Within G0W0@ωB97X-D3(BJ)//ωB97X-D3(BJ), gaseous SeOF2 (name: difluorooxoselenium) (remark: not checked against measurements) is found to have an ionization energy of occupied level 9, counted from the highest, degenerate levels grouped of 23.3 eV, an ionization energy of occupied level 10, counted from the highest, degenerate levels grouped of 32.2 eV, an ionization energy of occupied level 11, counted from the highest, degenerate levels grouped of 37.5 eV and an ionization energy of occupied level 12, counted from the highest, degenerate levels grouped of 38.5 eV.